First-principles data

## GaAlAsP(0 1 0) surface in Cm, monoclinic, 5.9 Å thick
r2SCAN+D4 results
ionization potential: 5.60 eV